crystal & space group & case & method & remark & result \\
\hline
RbKSb2S4 & C2 & +0.8% biaxial strain in the (001) plane & hybrid DFT (HSE06) & without LO-TO splitting & top zone-centre optical mode 350 1/cm \\
trigonal Zn$_5$S$_4$Te & P3m1 & -2% axial strain in the [1-100] direction & hybrid DFT (HSE06) & - & average volume per atom 21.5 Å³ per atom \\